DFT-r2SCAN predicts that orthorhombic Sc₃Bi₂Se (space group Fddd) has an electron–phonon coupling constant times mean square phonon energy in r2SCAN of 95 meV² and an Allen-Dynes logarithmic average frequency ωln calculated with the r2SCAN functional of 16.0 meV. DFT-r2SCAN gives orthorhombic Ti₄GaN₂ (space group Cmcm) an electron–phonon coupling constant times mean square phonon energy in r2SCAN of 447 meV² and an ωln of 29.6 meV.